Computed values

HfMoO4 (C2/m) was studied in r²SCAN+U (remark: not an altermagnet), where its maximum spin polarization of the current over all directions equals 0.00 %, its maximum altermagnetic spin splitting equals 0.00 eV and its mean altermagnetic band splitting equals 0.000 eV.
Within r²SCAN+rVV10, SnMo3SiN5 (P-31m) is found to have a magnetization M of 0.00 μB per atom.
Within DFT-r2SCAN, Co8Sn (I4/mmm) is found to have a bulk modulus B of 181 GPa.
Within DFT-r2SCAN, Fe4Pt (R-3m) is found to have a mass density of 10.91 g/cm3, an energy above the lowest-energy combination of other phases of 8 meV/atom, an E_coh of 5.04 eV atom⁻¹ and a D(E_F) of 0.49 per eV per atom.
Measurements on ZnV2O4 (phase not stated) find an ordered moment of 0.8 μB (for V, 4.2 K). ZnV2O4 (I41/a) was studied in r²SCAN+U, where its largest atomic magnetic moment equals 1.50 Bohr magnetons, its magnetization equals 0.00 T and its magnetic energy difference ΔE = E_other − E_FM (lowest-energy other order) equals -27 meV per magnetic atom.
Within r²SCAN+U+rVV10, NiIrCl5 (Fddd) is found to have an average volume per atom of 21.4 Å3/atom.
Y2AgNiO5 (P21/c) was studied in r²SCAN+U, where its calculated smallest direct band-gap energy E_g,dir equals 0.25 eV.
NiBe2 (Cmcm) was studied in DFT-r2SCAN, where its magnetization M equals 0.00 μB per atom.